Computed values

[PBEsol] alpha-quartz BeF2 [P3121]: mean electron effective mass = 0.67 electron masses
[WC] Ba2LaNbS6 [C2/m], +0.8% biaxial strain in the (001) plane: mean electron effective mass = 0.44 electron masses
[r2SCAN] monoclinic TaVO₅ [P2₁/m]: mean electron effective mass = 2.81 electron masses
[PBE] MgO, +3% biaxial strain in the (001) plane: mean electron effective mass = 0.33 electron masses
[PBEsol] Zn2SeTe [R3m]: mean electron effective mass = 0.08 electron masses
[PBEsol] TaNbO5 [Pmm2], +1% biaxial strain in the (001) plane: mean electron effective mass = 0.55 electron masses
[LDA] monoclinic Al₄GeO₈ [C2/m]: mean electron effective mass = 0.42 electron masses
[SCAN] Hf2SnGeO8 [Cmmm]: mean electron effective mass = 0.36 electron masses
[LDA] 27R-SiC, +2% uniaxial strain along [1-100]: mean electron effective mass = 0.38 electron masses [observed: unstrained SiC (α, P63mc): electron mass 0.6 m_e (averaged effective mass)]
[revPBE] PbGeBr6 [P312] (remark: doubtful): mean electron effective mass = 1.25 electron masses
[PBE] orthorhombic SrHfO₃ [Imma], -1.5% biaxial strain in the (001) plane: mean electron effective mass = 0.59 electron masses
[WC] BiSb5Se9, sheet, +2.4% uniaxial strain in its plane, at right angles to a shortest lattice vector, other dimensions held: mean electron effective mass = 0.11 electron masses